DFT results

As on the Ga site in beta-Ga₂O₃ (C2/m) (on the Ga site with 4 O neighbours at a mean 1.84 Å, net spin 0 μB at charge +2 and 1 μB at charge +1) was studied in r²SCAN (remark: one charge is never the lowest (negative U); the host also self-traps holes; such energies were too low in their lab check), where its vertical emission energy if radiative (hole capture at charge +1) equals 0.64 eV. Within HSE, Cd on the Ti site in tetragonal SrTiO₃ (I4/mcm) (net spin 1 μB at charge -1 and 0 μB at charge -2) (remark: one charge is never the lowest (negative U); depends on the cell's size; may include a distortion of the host itself; such energies were too low in their lab check) is found to have a vertical emission energy if radiative (electron capture at charge -1) of 1.35 eV and a vertical photoionization energy (hole release from charge -1) of 2.00 eV. Within DD-r²SCAN, the complex formed by Sn on the Hf site and interstitial H in baddeleyite-type HfO₂ (net spin 1 μB at charge 0 and 0 μB at charge -1, in a metastable form at charge -1) (remark: one charge is never the lowest (negative U); the host also self-traps holes; such values missed their lab check) is found to have a vertical emission energy if radiative (hole capture at charge -1) of 3.34 eV and a vertical photoionization energy (hole release from charge 0) of 5.80 eV. Pt on the Zr site in baddeleyite (ZrO₂) (net spin 1 μB at charge -1 and 0 μB at charge -2, in a metastable form at charge -1) was studied in HSE (remark: one charge is never the lowest (negative U); the host also self-traps holes; such energies were too low in their lab check), where its vertical emission energy if radiative (hole capture at charge -2) equals 1.25 eV and its vertical photoionization energy (hole release from charge -1) equals 3.31 eV. Within r²SCAN, the complex formed by Sc on the Hf site and a vacant O site in ordered Hf₀.₅Zr₀.₅O₂ (Pc) (on the O site with 2 Hf + 1 Zr neighbours at a mean 2.11 Å, net spin 1 μB at charge +2 and 0 μB at charge +1) (remark: one charge would lose its carrier to a band; such energies were too low in their lab check) is found to have a vertical emission energy if radiative (electron capture at charge +2) of 3.61 eV. The complex formed by F on the O site and Hf on the Si site in α-quartz SiO₂ (net spin 1 μB at charge 0 and 0 μB at charge -1, in a metastable form at charge 0) was studied in DD-r²SCAN (remark: one charge is never the lowest (negative U); it has rearranged away from the named sites; such values missed their lab check), where its vertical emission energy if radiative (electron capture at charge 0) equals 0.92 eV, its vertical photoionization energy (electron release from charge -1) equals 6.48 eV, its vertical emission energy if radiative (hole capture at charge -1) equals 4.10 eV and its vertical photoionization energy (hole release from charge 0) equals 9.66 eV. Within HSE, the complex formed by Fe on the Ga site and interstitial F in wurtzite GaN (P6₃mc) (net spin 3 μB at charge +1 and 4 μB at charge 0, in a metastable form at charge 0) (remark: the same atoms are lower as another defect; may be a broken-symmetry spin state; the pair isn't bound at some charges; such energies were too low in their lab check) is found to have a vertical emission energy if radiative (electron capture at charge +1) of 2.11 eV and a vertical photoionization energy (hole release from charge +1) of 1.10 eV. The complex formed by Sc on the Al site and interstitial H in wurtzite AlN (P6₃mc) (net spin 0 μB at charge +1 and 1 μB at charge 0, in a metastable form at charge 0) was studied in DD-r²SCAN (remark: one charge is never the lowest (negative U); such values missed their lab check), where its vertical emission energy if radiative (electron capture at charge +1) equals 0.37 eV, its vertical photoionization energy (electron release from charge 0) equals 2.55 eV, its vertical emission energy if radiative (hole capture at charge 0) equals 4.10 eV and its vertical photoionization energy (hole release from charge +1) equals 6.28 eV.